Relaxed structures from a DFT study of Cr on Ge's site at the Lomer edge dislocation in Ge (Fd-3m)

They can include metastable forms and reference structures, such as a clean host or a free molecule. Learned potentials proposed many of the starting structures, and made any amorphous part.

The defect in the dipole's cell (CrGe559, charge -2, net moment 4 μB), relaxed in r2SCAN:
560
Lattice="19.962 -20.1924 -2.0262 19.9653 20.1924 1.9898 0 0 16.0607" pbc="T T T"
Ge 20.05 -18.036 -0.016
Ge 18.168 -16.554 -0.015
Ge 22.154 -16.587 -0.019
Ge 20.494 -12.268 -0.016
Ge 24.508 -12.262 -0.021
Ge 16.585 -12.216 -0.012
Ge 12.656 -12.093 -0.009
Ge 10.643 -10.768 -0.008
Ge 14.66 -10.769 -0.011
Ge 18.559 -10.795 -0.014
Ge 22.504 -10.814 -0.018
Ge 26.574 -10.833 -0.021
Ge 8.649 -6.773 -0.006
Ge 12.644 -6.771 -0.01
Ge 16.522 -6.608 -0.012
Ge 20.402 -6.488 -0.017
Ge 24.448 -6.424 -0.012
Ge 28.58 -6.261 -0.008
Ge 32.685 -6.326 -0.042
Ge 10.645 -5.474 -0.008
Ge 6.785 -5.264 -0.006
Ge 14.508 -5.264 -0.01
Ge 18.358 -5.056 -0.014
Ge 22.34 -5.024 -0.013
Ge 34.836 -4.963 -0.03
Ge 26.407 -4.896 0.026
Ge 30.68 -4.771 0.02
Ge 9.398 -1.308 -0.007
Ge 11.89 -1.308 -0.008
Ge 5.637 -0.82 -0.003
Ge 15.648 -0.82 -0.013
Ge 1.609 -0.745 0
Ge 19.671 -0.742 -0.016
Ge 23.695 -0.677 -0.013
Ge 37.501 -0.695 -0.034
Ge 33.396 -0.572 -0.016
Ge 27.686 -0.564 0.058
Ge 19.686 -19.444 1.992
Ge 22.339 -15.153 1.989
Ge 18.357 -15.134 1.992
Ge 20.395 -13.697 1.991
Ge 24.429 -13.73 1.986
Ge 16.513 -13.591 1.994
Ge 10.646 -9.43 2
Ge 14.662 -9.427 1.997
Ge 18.562 -9.398 1.994
Ge 22.509 -9.359 1.988
Ge 26.581 -9.325 1.984
Ge 30.612 -9.32 1.981
Ge 8.632 -8.105 2.002
Ge 12.657 -8.104 1.998
Ge 16.588 -7.98 1.996
Ge 20.492 -7.917 1.991
Ge 24.508 -7.902 1.986
Ge 28.592 -7.801 1.983
Ge 10.646 -4.172 2
Ge 6.873 -3.902 2.002
Ge 14.42 -3.901 1.998
Ge 18.165 -3.639 1.993
Ge 22.134 -3.585 1.989
Ge 35.023 -3.503 1.978
Ge 26.296 -3.321 1.982
Ge 30.744 -3.196 1.985
Ge 8.874 -2.597 2
Ge 12.417 -2.598 1.999
Ge 5.196 -2.218 2.005
Ge 16.095 -2.216 1.995
Ge 20.034 -2.149 1.992
Ge 24.042 -2.099 1.99
Ge 37.186 -2.118 1.973
Cr 28.421 -1.981 1.978
Ge 33.058 -2.027 1.978
Ge 8.274 1.975 2.003
Ge 13.011 1.975 1.997
Ge 4.108 2.116 2.008
Ge 17.175 2.117 1.992
Ge 21.188 2.162 1.99
Ge 25.12 2.229 1.987
Ge 36.061 2.213 1.977
Ge 28.826 2.598 1.984
Ge 32.363 2.576 1.982
Ge 10.642 3.246 2
Ge 6.303 3.502 2.004
Ge 14.981 3.501 1.996
Ge 19.089 3.607 1.993
Ge 23.062 3.653 1.989
Ge 26.818 3.897 1.984
Ge 34.369 3.885 1.98
Ge 30.602 4.165 1.983
Ge 8.623 7.838 2.002
Ge 12.668 7.833 1.998
Ge 16.749 7.921 1.994
Ge 20.758 7.925 1.989
Ge 24.665 7.978 1.986
Ge 28.595 8.1 1.984
Ge 10.647 9.347 2.002
Ge 14.685 9.346 1.996
Ge 18.75 9.373 1.992
Ge 22.693 9.399 1.987
Ge 26.591 9.423 1.985
Ge 24.739 13.583 1.985
Ge 16.839 13.736 1.991
Ge 20.866 13.698 1.989
Ge 22.902 15.134 1.988
Ge 18.928 15.157 1.992
Ge 26.41 -4.894 3.942
Ge 30.682 -4.774 3.947
Ge 27.693 -0.566 3.907
Ge 20.051 -18.036 3.999
Ge 18.17 -16.553 3.999
Ge 22.154 -16.587 3.996
Ge 20.494 -12.267 3.998
Ge 24.508 -12.262 3.993
Ge 16.585 -12.217 4.002
Ge 12.657 -12.093 4.006
Ge 10.643 -10.768 4.007
Ge 14.66 -10.769 4.004
Ge 18.558 -10.795 4
Ge 22.504 -10.814 3.995
Ge 26.574 -10.832 3.989
Ge 8.649 -6.773 4.01
Ge 12.644 -6.772 4.006
Ge 16.521 -6.609 4.004
Ge 20.402 -6.488 3.998
Ge 24.449 -6.422 3.984
Ge 28.581 -6.261 3.974
Ge 32.686 -6.328 4.003
Ge 10.646 -5.474 4.008
Ge 6.785 -5.264 4.01
Ge 14.509 -5.264 4.005
Ge 18.359 -5.057 4.001
Ge 22.34 -5.023 3.992
Ge 34.837 -4.962 3.984
Ge 9.398 -1.308 4.008
Ge 11.891 -1.308 4.007
Ge 5.637 -0.82 4.013
Ge 15.649 -0.819 4.002
Ge 1.609 -0.746 4.016
Ge 19.673 -0.741 4
Ge 23.697 -0.678 3.992
Ge 37.501 -0.695 3.98
Ge 33.396 -0.572 3.973
Ge 7.864 0.559 4.011
Ge 13.422 0.56 4.005
Ge 3.762 0.698 4.016
Ge 17.521 0.701 4
Ge 21.551 0.757 4
Ge 35.615 0.814 3.983
Ge 25.56 0.855 4.013
Ge 29.311 1.265 3.975
Ge 31.822 1.272 3.978
Ge 10.643 4.783 4.007
Ge 6.439 4.965 4.012
Ge 14.848 4.963 4.003
Ge 18.91 5.039 4
Ge 22.883 5.067 3.997
Ge 26.74 5.261 3.991
Ge 34.466 5.254 3.984
Ge 30.606 5.469 3.988
Ge 8.595 6.319 4.01
Ge 12.693 6.317 4.006
Ge 16.822 6.457 4.003
Ge 20.849 6.501 3.999
Ge 24.73 6.608 3.995
Ge 28.607 6.767 3.991
Ge 32.604 6.767 3.988
Ge 14.688 10.845 4.005
Ge 18.754 10.824 4
Ge 22.695 10.794 3.995
Ge 26.593 10.765 3.993
Ge 24.669 12.212 3.994
Ge 16.755 12.274 4.002
Ge 20.766 12.272 3.997
Ge 12.686 12.367 4.006
Ge 19.131 16.59 4
Ge 23.094 16.552 3.997
Ge 21.221 18.038 3.997
Ge 19.683 -19.443 6.007
Ge 22.339 -15.152 6.004
Ge 18.358 -15.134 6.007
Ge 20.395 -13.696 6.005
Ge 24.429 -13.73 6
Ge 16.513 -13.591 6.008
Ge 10.646 -9.431 6.016
Ge 14.662 -9.429 6.013
Ge 18.562 -9.4 6.009
Ge 22.51 -9.357 6
Ge 26.582 -9.323 5.994
Ge 30.61 -9.321 5.994
Ge 8.633 -8.105 6.018
Ge 12.658 -8.105 6.014
Ge 16.587 -7.982 6.012
Ge 20.492 -7.918 6.005
Ge 24.511 -7.898 5.992
Ge 28.591 -7.795 5.98
Ge 10.645 -4.171 6.015
Ge 6.87 -3.901 6.017
Ge 14.423 -3.901 6.013
Ge 18.175 -3.639 6.008
Ge 22.157 -3.593 6.001
Ge 26.272 -3.487 5.989
Ge 34.954 -3.495 5.99
Ge 30.606 -3.242 5.966
Ge 8.872 -2.596 6.016
Ge 12.418 -2.598 6.014
Ge 5.19 -2.218 6.02
Ge 16.101 -2.217 6.01
Ge 20.05 -2.15 6.006
Ge 24.07 -2.102 5.996
Ge 37.149 -2.112 5.988
Ge 32.976 -1.975 5.987
Ge 28.219 -1.935 5.951
Ge 8.275 1.975 6.018
Ge 13.012 1.975 6.012
Ge 4.108 2.116 6.024
Ge 17.177 2.117 6.008
Ge 21.19 2.162 6.007
Ge 25.118 2.239 6.012
Ge 36.063 2.214 5.989
Ge 28.826 2.584 5.986
Ge 32.369 2.574 5.979
Ge 10.643 3.247 6.015
Ge 6.303 3.502 6.019
Ge 14.982 3.501 6.011
Ge 19.09 3.608 6.009
Ge 23.058 3.659 6.011
Ge 26.825 3.897 5.997
Ge 34.371 3.887 5.989
Ge 30.601 4.157 5.988
Ge 8.623 7.838 6.016
Ge 12.668 7.834 6.014
Ge 16.749 7.921 6.011
Ge 20.758 7.926 6.006
Ge 24.665 7.98 6.002
Ge 28.596 8.099 5.998
Ge 10.648 9.348 6.013
Ge 14.685 9.346 6.014
Ge 18.75 9.374 6.009
Ge 22.693 9.4 6.003
Ge 26.592 9.423 6.001
Ge 24.74 13.583 6.002
Ge 16.84 13.736 6.014
Ge 20.866 13.699 6.007
Ge 22.903 15.134 6.003
Ge 18.928 15.157 6.007
Ge 20.051 -18.035 8.014
Ge 18.171 -16.55 8.015
Ge 22.154 -16.586 8.011
Ge 20.494 -12.267 8.013
Ge 24.508 -12.262 8.007
Ge 16.584 -12.22 8.018
Ge 12.654 -12.1 8.022
Ge 10.645 -10.769 8.023
Ge 14.658 -10.773 8.02
Ge 18.557 -10.797 8.016
Ge 22.504 -10.813 8.008
Ge 26.575 -10.831 8.003
Ge 8.648 -6.772 8.025
Ge 12.643 -6.771 8.021
Ge 16.521 -6.608 8.019
Ge 20.399 -6.49 8.013
Ge 24.434 -6.444 8.007
Ge 28.56 -6.297 8.001
Ge 32.657 -6.306 7.999
Ge 10.645 -5.474 8.023
Ge 6.783 -5.264 8.025
Ge 14.508 -5.264 8.02
Ge 18.359 -5.057 8.015
Ge 22.339 -5.029 8.009
Ge 34.816 -4.956 7.998
Ge 26.402 -4.943 8.001
Ge 30.607 -4.762 7.99
Ge 9.399 -1.307 8.023
Ge 11.892 -1.308 8.022
Ge 5.635 -0.82 8.028
Ge 15.654 -0.82 8.017
Ge 1.605 -0.746 8.031
Ge 19.683 -0.745 8.014
Ge 23.719 -0.694 8.008
Ge 37.494 -0.694 7.996
Ge 27.818 -0.558 7.997
Ge 33.387 -0.561 7.996
Ge 7.863 0.559 8.026
Ge 13.425 0.56 8.02
Ge 3.759 0.698 8.031
Ge 17.528 0.7 8.015
Ge 21.565 0.753 8.012
Ge 25.589 0.831 8.007
Ge 35.615 0.82 7.998
Ge 29.353 1.307 8.002
Ge 31.847 1.304 8.001
Ge 10.643 4.783 8.023
Ge 6.439 4.965 8.027
Ge 14.849 4.963 8.019
Ge 18.911 5.039 8.016
Ge 22.883 5.07 8.016
Ge 26.744 5.262 8.005
Ge 34.466 5.253 7.997
Ge 30.606 5.461 7.999
Ge 8.595 6.319 8.024
Ge 12.693 6.316 8.021
Ge 16.822 6.457 8.019
Ge 20.849 6.503 8.016
Ge 24.732 6.607 8.008
Ge 28.611 6.766 8.005
Ge 32.603 6.763 8
Ge 14.692 10.84 8.028
Ge 18.754 10.824 8.017
Ge 22.696 10.794 8.012
Ge 26.595 10.764 8.009
Ge 24.67 12.211 8.01
Ge 16.756 12.272 8.019
Ge 20.767 12.271 8.014
Ge 12.689 12.356 8.026
Ge 19.103 16.592 8.015
Ge 23.083 16.552 8.012
Ge 21.205 18.039 8.013
Ge 19.683 -19.443 10.021
Ge 22.34 -15.151 10.019
Ge 18.358 -15.133 10.024
Ge 20.396 -13.695 10.021
Ge 24.43 -13.728 10.016
Ge 16.513 -13.591 10.028
Ge 10.645 -9.43 10.03
Ge 14.661 -9.429 10.026
Ge 18.561 -9.4 10.024
Ge 22.505 -9.364 10.019
Ge 26.575 -9.333 10.015
Ge 30.607 -9.325 10.012
Ge 8.632 -8.105 10.032
Ge 12.657 -8.104 10.028
Ge 16.587 -7.982 10.025
Ge 20.491 -7.919 10.022
Ge 24.505 -7.91 10.017
Ge 28.585 -7.811 10.013
Ge 10.645 -4.171 10.03
Ge 6.869 -3.901 10.032
Ge 14.423 -3.901 10.028
Ge 18.177 -3.64 10.023
Ge 22.158 -3.598 10.019
Ge 26.268 -3.492 10.015
Ge 34.949 -3.496 10.008
Ge 30.608 -3.242 10.012
Ge 8.872 -2.596 10.031
Ge 12.419 -2.598 10.03
Ge 5.189 -2.218 10.035
Ge 16.102 -2.217 10.025
Ge 20.052 -2.151 10.022
Ge 24.07 -2.104 10.02
Ge 37.145 -2.111 10.003
Ge 28.236 -1.964 10.015
Ge 32.976 -1.97 10.008
Ge 8.274 1.976 10.033
Ge 13.014 1.974 10.027
Ge 4.107 2.116 10.039
Ge 17.18 2.116 10.022
Ge 21.198 2.156 10.02
Ge 25.143 2.221 10.016
Ge 36.064 2.217 10.007
Ge 28.83 2.596 10.013
Ge 32.377 2.589 10.012
Ge 10.643 3.246 10.03
Ge 6.303 3.502 10.034
Ge 14.984 3.501 10.026
Ge 19.095 3.604 10.023
Ge 23.072 3.647 10.019
Ge 26.827 3.901 10.014
Ge 34.379 3.897 10.01
Ge 30.605 4.167 10.013
Ge 8.622 7.837 10.031
Ge 12.667 7.834 10.029
Ge 16.75 7.919 10.029
Ge 20.757 7.929 10.021
Ge 24.668 7.978 10.017
Ge 28.599 8.096 10.014
Ge 10.644 9.348 10.028
Ge 14.685 9.342 10.032
Ge 18.749 9.374 10.024
Ge 22.694 9.398 10.018
Ge 26.594 9.421 10.016
Ge 24.736 13.585 10.016
Ge 16.825 13.74 10.025
Ge 20.858 13.7 10.021
Ge 22.897 15.134 10.018
Ge 18.917 15.158 10.022
Ge 20.051 -18.035 12.029
Ge 18.17 -16.552 12.031
Ge 22.154 -16.586 12.026
Ge 20.494 -12.267 12.031
Ge 24.508 -12.262 12.026
Ge 16.585 -12.217 12.035
Ge 12.656 -12.093 12.037
Ge 10.643 -10.768 12.038
Ge 14.66 -10.769 12.034
Ge 18.558 -10.795 12.033
Ge 22.504 -10.813 12.029
Ge 26.574 -10.831 12.026
Ge 8.648 -6.773 12.04
Ge 12.643 -6.772 12.036
Ge 16.521 -6.608 12.033
Ge 20.399 -6.49 12.029
Ge 24.433 -6.445 12.026
Ge 28.56 -6.297 12.025
Ge 32.657 -6.306 12.022
Ge 10.644 -5.474 12.038
Ge 6.783 -5.264 12.04
Ge 14.508 -5.265 12.035
Ge 18.358 -5.058 12.031
Ge 22.338 -5.029 12.03
Ge 34.816 -4.955 12.017
Ge 26.401 -4.944 12.03
Ge 30.607 -4.762 12.034
Ge 9.398 -1.307 12.038
Ge 11.892 -1.308 12.037
Ge 5.634 -0.82 12.043
Ge 15.654 -0.82 12.032
Ge 1.605 -0.746 12.046
Ge 19.683 -0.745 12.03
Ge 23.719 -0.694 12.032
Ge 37.494 -0.694 12.012
Ge 27.819 -0.557 12.034
Ge 33.387 -0.561 12.021
Ge 7.863 0.559 12.04
Ge 13.425 0.559 12.035
Ge 3.759 0.698 12.046
Ge 17.528 0.7 12.029
Ge 21.565 0.753 12.029
Ge 25.589 0.831 12.027
Ge 35.615 0.821 12.014
Ge 29.353 1.308 12.024
Ge 31.848 1.304 12.023
Ge 10.643 4.783 12.038
Ge 6.438 4.965 12.043
Ge 14.848 4.962 12.033
Ge 18.912 5.036 12.029
Ge 22.883 5.069 12.021
Ge 26.745 5.261 12.024
Ge 34.467 5.253 12.022
Ge 30.605 5.459 12.028
Ge 8.594 6.32 12.04
Ge 12.692 6.316 12.036
Ge 16.825 6.452 12.033
Ge 20.849 6.501 12.025
Ge 24.732 6.606 12.024
Ge 28.612 6.765 12.024
Ge 32.602 6.762 12.022
Ge 18.75 10.826 12.031
Ge 22.694 10.795 12.025
Ge 26.593 10.764 12.023
Ge 14.68 10.851 12.035
Ge 24.668 12.212 12.024
Ge 16.749 12.276 12.033
Ge 20.763 12.272 12.027
Ge 12.67 12.375 12.036
Ge 19.099 16.592 12.031
Ge 23.081 16.552 12.027
Ge 21.203 18.039 12.028
Ge 19.686 -19.443 14.036
Ge 22.339 -15.153 14.035
Ge 18.357 -15.134 14.039
Ge 20.395 -13.697 14.037
Ge 24.428 -13.73 14.032
Ge 16.513 -13.591 14.042
Ge 10.645 -9.43 14.046
Ge 14.662 -9.427 14.042
Ge 18.562 -9.398 14.04
Ge 22.51 -9.358 14.038
Ge 26.581 -9.323 14.036
Ge 30.61 -9.321 14.03
Ge 8.632 -8.105 14.047
Ge 12.657 -8.104 14.043
Ge 16.588 -7.981 14.041
Ge 20.492 -7.917 14.038
Ge 24.511 -7.9 14.041
Ge 28.591 -7.795 14.047
Ge 10.645 -4.171 14.045
Ge 6.87 -3.902 14.047
Ge 14.423 -3.901 14.043
Ge 18.175 -3.639 14.038
Ge 22.157 -3.594 14.037
Ge 26.271 -3.488 14.04
Ge 34.954 -3.495 14.026
Ge 8.872 -2.597 14.046
Ge 12.418 -2.598 14.045
Ge 16.101 -2.217 14.04
Ge 20.049 -2.15 14.039
Ge 24.069 -2.101 14.045
Ge 37.149 -2.112 14.019
Ge 32.976 -1.975 14.03
Ge 8.274 1.975 14.048
Ge 13.012 1.974 14.042
Ge 17.176 2.116 14.036
Ge 21.189 2.161 14.035
Ge 25.118 2.241 14.02
Ge 36.062 2.214 14.025
Ge 28.826 2.581 14.042
Ge 32.369 2.573 14.045
Ge 10.642 3.246 14.045
Ge 6.303 3.502 14.05
Ge 14.981 3.5 14.041
Ge 19.09 3.606 14.038
Ge 23.058 3.659 14.027
Ge 26.826 3.896 14.032
Ge 34.371 3.888 14.031
Ge 30.601 4.156 14.04
Ge 8.622 7.838 14.048
Ge 12.667 7.834 14.043
Ge 16.75 7.918 14.037
Ge 20.759 7.924 14.033
Ge 24.665 7.979 14.031
Ge 28.596 8.099 14.031
Ge 10.644 9.348 14.048
Ge 14.685 9.342 14.038
Ge 18.75 9.372 14.036
Ge 22.693 9.399 14.032
Ge 26.592 9.423 14.03
Ge 24.736 13.584 14.031
Ge 16.825 13.741 14.041
Ge 20.859 13.7 14.036
Ge 22.897 15.134 14.034
Ge 18.917 15.158 14.038
Ge 30.605 -3.243 14.059
Ge 5.19 -2.218 14.05
Ge 28.219 -1.937 14.077
Ge 4.108 2.116 14.053
Ge 13.422 0.56 16.05
Ge 17.52 0.7 16.044
Ge 21.549 0.756 16.042
Ge 35.615 0.814 16.03
Ge 25.555 0.859 16.02
Ge 31.822 1.271 16.047
Ge 14.848 4.962 16.048
Ge 18.91 5.039 16.045
Ge 22.883 5.066 16.04
Ge 26.74 5.261 16.039
Ge 34.466 5.254 16.036
Ge 30.606 5.469 16.039
Ge 16.822 6.457 16.047
Ge 20.849 6.5 16.042
Ge 24.73 6.607 16.038
Ge 28.607 6.767 16.038
Ge 32.604 6.767 16.034
Ge 14.691 10.84 16.043
Ge 18.755 10.822 16.043
Ge 22.696 10.793 16.04
Ge 26.594 10.764 16.038
Ge 24.669 12.211 16.039
Ge 16.756 12.271 16.045
Ge 20.766 12.271 16.042
Ge 12.688 12.357 16.048
Ge 19.103 16.592 16.046
Ge 23.083 16.552 16.042
Ge 21.205 18.039 16.043
Ge 7.864 0.559 16.056
Ge 3.762 0.698 16.061
Ge 29.311 1.263 16.055
Ge 10.643 4.782 16.053
Ge 6.439 4.965 16.058
Ge 8.595 6.319 16.056
Ge 12.693 6.316 16.051
